Simulation summary

compound & symmetry & case & functional & remark & result \\
\hline
reaction 3 IrSi(s) + SiH3Cl(g) → 3/4 Ir4Si5(s) + 1/4 SiCl4(g) + 3/2 H2(g) & - & - & RPBE//rev-vdW-DF2 & not checked against measurements & electronic reaction energy -0.40 eV; reaction free energy with each gas at 1 bar (200 °C) -0.66 eV; reaction free energy with each gas at 1 bar (300 °C) -0.70 eV; reaction free energy with each gas at 1 bar (400 °C) -0.75 eV \\
amorphous SiO$_2$ with 4.1 OH/nm² & - & reaction [C2H3O2]* + Mo(NtBu)2(NMe2)2 → NMe2* + [C2H3O2]Mo(NtBu)2(NMe2) (Mo(NtBu)2(NMe2)2 = bis(tert-butylimido)bis(dimethylamido)molybdenum) at a full inhibitor layer of acetic acid (bound by AcOH + OH* → C2H3O2* + H2O; 3.4 per nm²), 1.45 nm² cell & r²SCAN+rVV10 & not checked against measurements; one patch of a glass that a learned potential made; the slab has a lower form & reaction energy (from the separated reactants to the adsorbed products) -0.85 eV; reaction energy (from the separated reactants to the separated products) 0.14 eV \\
amorphous indium gallium zinc oxide with an atomic ratio of In:Ga:Zn = 3:1:1 & - & O atom (bonded to 3 In; 2.71 Å from the defect) at interstitial H (charge -1; as a hydroxyl; nearest metals In at 2.5 Å, Zn at 2.7 Å, In at 2.7 Å, In at 2.8 Å and In at 3.1 Å) & HSE06 on r²SCAN geometries & such values missed their lab check; a learned potential made the glass; it may ionize in a larger cell; metals trap two of the electrons, and in HSE06 such forms are almost never as stable as charge +1; includes a lasting rearrangement of the glass & quadrupole coupling C_Q of ¹⁷O 5.42 MHz \\
orthorhombic TiSi$_2$ & Fddd & isolated 0.64 nm thick (001) slab, with a the shortest axis and c the longest, 3 atomic layers, with 5.1 O atoms/nm² adsorbed in an ordered layer on the top face & RPBE on rescaled r²SCAN geometries & - & density of states at the Fermi level (per atom of the conductor) 0.521 states/(eV atom) \\
gaseous InMe(AsH3) & - & name: (arsine)(methyl)indium & ωB97M-V//ωB97X-D3(BJ) & - & change in the cation's energy on relaxing from the neutral's geometry -0.32 eV \\
CH$_2$C(N)CHO* → CH$_2$C(N)CO* + H* on Cu(111) & - & - & r²SCAN+rVV10//rev-vdW-DF2 & not checked against measurements & reaction energy (each species adsorbed separately) 0.87 eV \\
AlN(0001), with NH2 on three in four of the top Al atoms and NH3 on the rest & - & reaction Mo(CO)6 → Mo(CO)5* + CO, 1.00 nm² cell & rev-vdW-DF2//r²SCAN+rVV10 & r2SCAN+rVV10 missed its lab check on barriers; the polar slab has an unscreened field & activation barrier (from the adsorbed state) 1.43 eV; transition-state energy (relative to the separated reactants) 1.09 eV \\
Ag adatom on a free-standing graphene monolayer with one missing C atom & - & - & rev-vdW-DF2 on r²SCAN+rVV10 geometries & the same calculation in r2SCAN+rVV10 missed its lab check & binding energy (at its deepest site, against the free atom, positive if bound) 1.83 eV; energy relative to the free atom (at the transition state for passing through) 1.03 eV; energy relative to an adatom on the pristine sheet (at its deepest site) -1.66 eV; energy relative to an adatom on the pristine sheet (at the transition state for passing through) 1.20 eV \\
complexation equilibrium [Sn(H$_2$O)$_5$]²⁺ + NO$_3$⁻ ⇌ [Sn(NO$_3$)(H$_2$O)$_3$]⁺ + 2 H$_2$O in water & - & ligand, in any protonation state: nitrate & r²SCAN-D4/SMD//B3LYP-D4 with no outer waters & the same calculation in ωB97M-V/SMD missed its lab check; the method's mean absolute error on like measurements is 8.8 log units & log10 of the binding constant at 25 °C 3.9 \\
GaF3(01-12) with one added GaF3 unit & - & reaction GaCl2* + F* → GaFCl2(g) at the added Ga atom (originally bonded to 6 F), 2.01 nm² cell & r²SCAN+rVV10 & not checked against measurements & desorption energy of the etch product 2.65 eV \\
CH3 on S's site in free-standing monolayer 2H-MoS2 & - & - & r²SCAN+rVV10 + spin-orbit coupling & the same atoms are lower as another defect; such values missed their lab check & transition level above valence band (+1/0) 0.89 eV; transition level below conduction band (+1/0) 0.84 eV; transition level relative to the vacuum level (+1/0) -5.24 eV; transition level above valence band (0/-1) 1.82 eV; transition level below conduction band (0/-1) -0.10 eV; transition level relative to the vacuum level (0/-1) -4.30 eV \\
Ir adatom on the Si-terminated (011) surface of MnP-type IrSi & - & ideal cut, lowest-energy termination & PBEsol & the same calculation in r2SCAN missed its lab check on pure metals' adatoms; the perfect crystal would probably distort at 0 K; a lower path may exist; the crystal distorts easily, so it may depend on the cell; may not be converged with the cell's size & activation energy of diffusion, formation plus migration (along [100], stoichiometric crystal at 300 °C) 2.99 eV \\
Ru + Pd system (two neutral atoms in free space) & - & lowest electronic state found, head-on collision, by centre-of-mass energy & scalar-relativistic Hartree-Fock & not checked against measurements & distance of closest approach (at 1 eV) 2.138 Å; distance of closest approach (at 3 eV) 1.940 Å; distance of closest approach (at 10 eV) 1.689 Å; distance of closest approach (at 30 eV) 1.423 Å; distance of closest approach (at 100 eV) 1.144 Å; distance of closest approach (at 300 eV) 0.917 Å \\
a-InGaZnO$_4$ model prepared by cooling at 270 K/ps & - & In atom (bonded to 4 O; to 5 O without the defect; 3.97 Å from the defect) at an O vacancy holding two H (charge +2; as one H on metal and a hydroxyl; the missing O was bonded to 2 Ga and 1 Zn; nearest metals Ga at 1.8 Å, Zn at 1.9 Å, Ga at 2.4 Å, In at 2.8 Å and Zn at 3.6 Å) & r²SCAN & not checked against measurements; a learned potential made the glass; includes a lasting rearrangement of the glass; without the cell's charged background, about 0.2 eV higher per unit of positive charge; with the core hole its sign may differ & initial-state In 1s binding-energy shift (relative to its element's mean in the defect-free film) 0.72 eV; initial-state In 1s binding-energy shift (relative to the same atom without the defect) 0.28 eV \\
aluminum-doped tetragonal HfO$_2$ (space group P42/nmc) with Al on 12.5% of its cation sites and compensating vacancies on 3.12% of its O sites & - & clamped to the polar phase's (001) plane at 0% biaxial strain, in its own lowest orientation, one quasi-random Hf28Al4O62 cell & LDA & the same calculation in r2SCAN+rVV10 missed its lab check; the tetragonal cell is distorted, and is tetragonal only on average; functionals disagree widely & mean static permittivity (at fixed strain) 23.7; static permittivity normal to the film (at fixed strain, with its fourfold axis in the film's plane) 24.7; lowest principal static permittivity (at fixed strain) 18.3; middle principal static permittivity (at fixed strain) 24.5; highest principal static permittivity (at fixed strain) 28.4 \\
zero-bias junction of w-AlN(0001) with Co-terminated CoSi$_2$(001) on both sides & - & 8 cation planes thick, fluorite-type CoSi2 strained to fit the film, abrupt single-domain model, planes counted from the interface that the polarization points away from & r²SCAN+rVV10 & not checked against measurements; an electrode reconstructed & density of states at the Fermi level in cation plane 7 0.0029 per eV per cation; density of states at the Fermi level in cation plane 8 0.014 per eV per cation \\
Ag + Sn system (two neutral atoms in free space) & - & lowest electronic state found, relative to the separate atoms & scalar-relativistic LDA & not checked against measurements & interaction energy (0.35 Å apart) 8910.8 eV; interaction energy (0.4 Å apart) 6153.2 eV; interaction energy (0.45 Å apart) 4450.9 eV; interaction energy (0.5 Å apart) 3315.6 eV; interaction energy (0.6 Å apart) 1885.0 eV; interaction energy (0.7 Å apart) 1080.3 eV \\
Al + Y system (two neutral atoms in free space) & - & lowest electronic state found & scalar-relativistic r²SCAN & - & highest occupied orbital energy (0.5 Å apart) -2.82 eV; highest occupied orbital energy (0.6 Å apart) -4.55 eV; highest occupied orbital energy (0.7 Å apart) -4.13 eV; highest occupied orbital energy (0.8 Å apart) -3.49 eV; highest occupied orbital energy (0.9 Å apart) -4.04 eV; highest occupied orbital energy (1 Å apart) -3.95 eV \\
reaction Mo((CH3)3CN)2(N(CH3)2)2* → Mo((CH3)3CN)(N(CH3)2)2* + (CH3)3CN* on Mo(110) precovered with 3.4 N(CH3)2 per nm² & - & 1.75 nm² cell & r²SCAN+rVV10//rev-vdW-DF2 & the same calculation in rev-vdW-DF2 missed its lab check on clean surfaces' barriers & activation barrier from the adsorbed reactant 0.62 eV; energy of the transition state relative to the gas-phase reactant -0.07 eV \\
amorphous TiO$_2$ with 4.1 OH/nm² & - & reaction O-H* + Ru(EtCp)2 → O-Ru(EtCp)* + EtCpH (Ru(EtCp)2 = bis(ethylcyclopentadienyl)ruthenium) at a full inhibitor layer of butylphosphonic acid (bound by BuPO3H2 + OH* → PC4H10O3* + H2O; 3.4 per nm²), 1.46 nm² cell, gas at 10 Pa & transition-state theory on optB88-vdW//r²SCAN+rVV10 & not checked against measurements; from a constrained structure, not a true saddle; its electronic state is in doubt; one patch of a glass that a learned potential made; the final products' energy is unknown; with estimated vibrations & log10 of the net rate per site in s⁻¹, ignoring competing reactions (150 °C) -97.1; log10 of the net rate per site in s⁻¹, ignoring competing reactions (250 °C) -78.9; log10 of the net rate per site in s⁻¹, ignoring competing reactions (350 °C) -66.5 \\
gaseous Ru(NMe2) & - & name: (dimethylamido)ruthenium & binary-encounter-Bethe (BEB) theory on Hartree-Fock orbitals with an ωB97M-V threshold & not checked against measurements; its ionization threshold is unsure; Hartree-Fock's electronic state may differ from DFT's & total electron-impact ionization cross section at 8 eV 0.179 Å²; total electron-impact ionization cross section at 10 eV 0.955 Å²; total electron-impact ionization cross section at 12 eV 1.89 Å²; total electron-impact ionization cross section at 15 eV 3.64 Å²; total electron-impact ionization cross section at 20 eV 6.81 Å²; total electron-impact ionization cross section at 30 eV 11.0 Å² \\
HfH$_2$Cl + Cl⁺ dissociation channel of the isolated, rearranged HfH$_2$Cl$_2$⁺ ion & - & - & ωB97M-V//ωB97X-D3(BJ) & not checked against measurements & dissociation energy at 0 K 9.31 eV \\
SiH$_2$OCH$_3$_ads → SiHOCH$_3$_ads + H_ads on silicon-terminated NbSi$_2$(10-12) & - & - & harmonic transition-state theory on optB88-vdW//rev-vdW-DF2 & the same calculation in rev-vdW-DF2 missed its lab check on barriers; the surface itself rearranges & log10 of the forward rate constant in s⁻¹ (200 °C) 10.0; log10 of the forward rate constant in s⁻¹ (300 °C) 10.6; log10 of the forward rate constant in s⁻¹ (400 °C) 11.0; log10 of the backward rate constant in s⁻¹ (300 °C, per site at unit coverages) 7.9 \\
amorphous indium gallium zinc oxide with an atomic ratio of In:Ga:Zn = 1:1:2 & - & O atom (bonded to 2 Ga and 1 Zn at 1.82 to 2.03 Å), defect-free, quenched sample 5 & HSE06 on r²SCAN geometries & such values missed their lab check; a learned potential made the glass & quadrupole coupling C_Q of ¹⁷O 5.54 MHz \\